Calculated properties

When anti-Ruddlesden-Popper Ba4OSb2 (I4/mmm, #139) is calculated with HSE06 with spin–orbit coupling, the thermopower S (undoped, T = 600 K) is -132 uV/K and the thermopower S (undoped, T = 900 K) is -141 uV/K.
When CuAu-type As2GaIn is calculated with HSE06 with spin–orbit coupling, the undoped a-axis Seebeck coefficient at 300 K is -766 uV/K, the undoped a-axis Seebeck coefficient at 600 K is -399 uV/K, the undoped a-axis Seebeck coefficient at 900 K is -260 uV/K, the c-axis Seebeck coefficient α_c (undoped, T = 300 K) is -857 uV/K, the c-axis Seebeck coefficient α_c (undoped, T = 600 K) is -408 uV/K and the c-axis Seebeck coefficient α_c (undoped, T = 900 K) is -260 uV/K.
When InGaN2 (I-42d) is calculated with HSE06 with spin–orbit coupling, the thermopower S (undoped, T = 900 K) is -590 uV/K.
When Ag2SeSnTe2 (Cmc21, #36) is calculated with HSE06 with spin–orbit coupling, the c-axis Seebeck coefficient α_c (undoped, T = 300 K) is -450 uV/K, the c-axis Seebeck coefficient α_c (undoped, T = 600 K) is -242 uV/K and the c-axis Seebeck coefficient α_c (undoped, T = 900 K) is -159 uV/K.